ωB97X-D3(BJ) run on gaseous ZnEt2(py)⁺, doublet, cation of: diethyl(pyridine)zinc finished: stockholder (Hirshfeld) charge on Zn = 0.53 e, least positive Hirshfeld charge on one ethyl ligand = -0.09 e, most positive Hirshfeld charge on one ethyl ligand = 0.17 e, Hirshfeld charge on the pyridine ligand = 0.39 e, Hirshfeld spin population on the Zn atom = 0.12, lowest Hirshfeld spin population on one ethyl ligand = 0.15
rev-vdW-DF2 run on CCCCC* dissociation to CCCC* + C* on δ-Ni2Si(100) (Ni termination, b < a < c setting) (remark: this method missed its lab check) finished: forward activation barrier from the adsorbed reactant = 1.35 eV
ωB97M-V/SMD//B3LYP-D4 with 12 explicit outer waters run on the aqueous equilibrium [In(C2O4)2(H2O)2]⁻ + C2O4²⁻ ⇌ [In(C2O4)3]³⁻ + 2 H2O, ligand, in any protonation state: oxalate (remark: this method missed its lab check; the method's mean absolute error on like measurements is 1.8 log units) finished: decadic logarithm of the complexation constant at 25 °C = 2.5, Δ_rG⦵(25 °C) = -14.3 kJ mol⁻¹
ωB97M-V/C-PCM//B3LYP-D4 run on the aqueous cleavage of the Si-O bond of SiH2(OSiH3)-OSiH3 (a cluster model of hydrogen silsesquioxane) by OH⁻, 3 further explicit waters, etchant at 1 mol/L, associative path (remark: this method missed its lab check; the change with temperature is unreliable) finished: log10 of the Eyring rate constant per bond (s⁻¹) at 80 °C and 1 M etchant = 4.9
PBE0-D3(BJ) run on gaseous Sn(NMe2)3(OH) finished: permanent dipole moment = 1.36 D, E_HOMO = -5.89 eV, theoretical HOMO-LUMO separation = 5.29 eV, zero-point vibrational correction = 677.6 kJ mol⁻¹, standard molar entropy at 298 K = 566 J/(mol K), harmonic vibrational frequency of the most intense IR band = 2960 cm-1
transition-state theory on optB88-vdW//r2SCAN+rVV10 run on Ru(0001) (clean surface), MoO2Cl2 adsorbed on a full inhibitor layer of acetylacetone (enol) (bound by Hacac → C5H7O2* + ½ H2; 2.5 per nm²), less one molecule per cell,, 1.57 nm² supercell (remark: not checked against measurements; with estimated vibrations) finished: molecular desorption activation energy from the local Arrhenius slope at 400 °C = 2.11 eV, log10(k_des/s⁻¹) for molecular desorption at 250 °C = -3.0, log10(k_des/s⁻¹) for molecular desorption at 400 °C = 1.6, log10(k_des/s⁻¹) for molecular desorption at 550 °C = 4.5
rev-vdW-DF2 run on CH3NC* → CH3* + CN* on the Mo/N-terminated β-Mo2N(001) surface finished: stretched N-C bond length in the TS geometry (bond breaking) = 1.95 Å, modulus of the imaginary harmonic frequency of the transition structure on a rigid slab = 567 cm-1, q_Bader(ads) at the TS = -1.18 e, zero-point vibrational energy correction to the forward reaction barrier = -0.13 eV
binary-encounter-Bethe (BEB) theory on Hartree-Fock orbitals with an ωB97M-V threshold run on gaseous AlMe2(acac), name: (acetylacetonato)dimethylaluminium (remark: not checked against measurements) finished: Maxwellian-averaged ionization rate coefficient at an electron temperature of 2 eV = 4.9e-16 m³/s, Maxwellian-averaged ionization rate coefficient at an electron temperature of 3 eV = 3.9e-15 m³/s, Maxwellian-averaged ionization rate coefficient at an electron temperature of 5 eV = 2.6e-14 m³/s, Maxwellian-averaged ionization rate coefficient at an electron temperature of 10 eV = 1.4e-13 m³/s
HSE06 run on germanium (Ge), substitutional chromium atom (Cr_Ge), minimum-energy configuration at every charge state (remark: a doubtful electronic state; a charge isn't stable at this strain) finished: Fermi level above E_V at which the stable charge state changes between -1 and -2, for a hydrostatic volume change of +1.5% = 0.721 eV, (-1/-2) transition level above the valence band maximum under -2% biaxial (001) in-plane strain, for the lowest-energy orientation = 0.755 eV, (-1/-2) transition level above the valence band maximum under +2% biaxial (001) in-plane strain, for the lowest-energy orientation = 0.461 eV, (-1/-2) charge transition level above the VBM at -1% strain under uniaxial stress along [110], most favorable defect orientation = 0.686 eV, (-1/-2) charge transition level above the VBM at +1% strain under uniaxial stress along [110], most favorable defect orientation = 0.720 eV
PBEsol ΔSCF on r2SCAN geometries run on elemental silicon (Si), pair made of a substitutional tin atom and an interstitial copper atom (Sn_Si–Cu_i), charge +1, atom: Cu with 9 Si at 2.43 to 2.78 Å and 1 Sn at 2.77 Å, part of the defect (remark: such values missed their lab check, which had only other elements; one k-point can split like atoms by about 0.3 eV) finished: Cu 2p core-level shift with respect to the copper interstitial in the +1 charge state = -0.07 eV
ωB97M-V/SMD//B3LYP-D4 run on aqueous-phase oxidation of GeH(GeH3)(SiH3)-SiH3 (a model cluster for SiGe) with H2O2 at the Ge-Si bond, multistep oxidation in 1 M etchant with 3 extra explicit solvent waters (remark: this method missed its lab check) finished: Gibbs free energy of the reactant complex relative to the separated reactants at 25 °C = 28.9 kJ mol⁻¹, free-energy change at 25 °C from the separated reactants to the intermediate with the bond broken and the site left vacant = 98.2 kJ mol⁻¹, Gibbs energy of the second transition state relative to the separated reactants (Ge-O forms and O-O breaks, 25 °C) = 129.3 kJ/mol, relative Gibbs energy of the post-reaction complex (25 °C, separated reactants as zero) = -389.4 kJ mol⁻¹
ωB97M-V//ωB97X-D3(BJ) run on gas-phase reaction HfCl4 + cyclo[NHSiH2NHSiH2] → Hf(NHSiH2NHSiH2Cl)Cl3, second reactant: a molecular model of a silazane ring of two Si; surface modeled: silicon nitride (remark: not checked against measurements; the new group bends back onto the metal, which a surface may not allow; a structure keeps a stray imaginary mode) finished: ΔH_r(T = 298 K) = -106.7 kJ mol⁻¹, reaction Gibbs free energy (T = 100 °C, p = 1 bar) = -47.2 kJ mol⁻¹, reaction Gibbs free energy (T = 200 °C, p = 1 bar) = -30.4 kJ mol⁻¹, reaction Gibbs free energy (T = 300 °C, p = 1 bar) = -13.7 kJ mol⁻¹, reaction Gibbs free energy (T = 400 °C, p = 1 bar) = 3.0 kJ mol⁻¹
rev-vdW-DF2 run on dissociation of adsorbed SiHF into SiF* and H* on Si-terminated TaSi2(10-12) (remark: not checked against measurements; the surface itself rearranges) finished: reaction energy at infinite separation of the adsorbed species = -0.17 eV
RPBE on rev-vdW-DF2 geometries run on one Sb atom on free-standing pristine monolayer 1H-TaS2 (remark: the same calculation in r2SCAN+rVV10 missed its lab check) finished: adsorption energy at the most stable site, relative to the isolated atom (positive = bound) = 1.57 eV, transition-state energy for penetration relative to the free atom = 3.42 eV
DLPNO-CCSD(T)/CBS//B3LYP-D4 plus ωB97M-V/SMD solvation run on Si-Si oxidation in the Si(SiH3)2(OH)-SiH3 silicon cluster model by H2O2(aq), 1 further explicit water, etchant at 1 mol/L, an alternative to the lowest path found, one-step oxidation (remark: this method missed its lab check) finished: largest free energy barrier at 25 °C measured from the reactants or any preceding minimum = 118.1 kJ mol⁻¹
r2SCAN with semicore states run on amorphous InGaZnO4 (a-InGaZnO4), 24 In atoms, quenched, defect-free, sample ID 8 (remark: such values missed their lab check, which had only other elements; a learned potential made the glass) finished: mean absolute ¹¹⁵In quadrupolar coupling constant C_Q over all sites = 246 MHz, mean absolute ¹¹⁵In quadrupolar coupling constant C_Q over the 8 sites coordinated by 5 O atoms = 298 MHz, mean absolute ¹¹⁵In quadrupolar coupling constant C_Q over the 15 sites coordinated by 6 O atoms = 211 MHz